{"formula": "double perovskite La2MgO6Ti", "case": "(010) surface plane, slab thickness = 8.4 Å", "xc": "DFT-PBE", "ionisation energy [eV]": 5.82}
{"formula": "LaSe4Y3", "sg": "#221", "xc": "DFT-r2SCAN", "volume [Å³ per atom]": 25.1}
{"formula": "Ca2Mg2CdCuS6", "sg": "P31m", "xc": "BLYP", "remark": "doubtful", "DOS within ~0.4 eV of E_F [states/eV per atom]": 0.354}
{"formula": "ordered TiGe0.5Si1.5", "sg": "#5", "case": "(100) surface plane, slab thickness = 4.2 Å", "xc": "DFT-PBEsol", "DOS within ~0.2 eV of E_F [states/eV per atom]": 0.648}
{"formula": "orthorhombic tungsten monoboride", "case": "neutral C interstitial, 28-site supercell", "xc": "DFT-r2SCAN", "DOS within ~0.4 eV of E_F [states/eV per atom]": 0.348}
{"formula": "ordered Zr0.5Ti0.5N", "sg": "#123", "case": "neutral Zr vacancy, 32-atom supercell, referenced to the pure elements", "xc": "MACE-MPA-0 (machine-learned potential)", "ΔE_f [eV]": 3.44}
{"formula": "ordered W0.5Mo0.5Se2", "sg": "#187", "xc": "PBE+D3(BJ)", "lattice parameter along the a axis [Å]": 3.277, "c lattice constant [Å]": 12.74}
{"formula": "boron monoarsenide", "case": "neutral As on the B site in a sheet, 32-site supercell", "xc": "DFT-r2SCAN", "remark": "doubtful", "electron affinity [eV]": 4.06}